Within DFT-r2SCAN, BeZnSn2As4 [I-4] is found to have a V/N of 23.7 Å3/atom.